Computed values

compound	symmetry	system	theory	mean distance to the nearest neighbour [Å]	mean distance from the Re site to its 11 nearest neighbours [Å]
ReCoGe	P-62m	on the lattice of MnCoGe	DFT-PBEsol	2.384	2.659